Calculated properties

- ordered Ga₀.₇₅Al₀.₂₅P₀.₃₇₅As₀.₆₂₅ in Pm, #6, neutral vacant arsenic site (Va_As) (site 2 of 5), simulation box of 32 atoms: DFT-PBEsol (remark: doubtful) net μ_spin per cell 0.481 μB, maximum atom-resolved spin moment 0.073 μB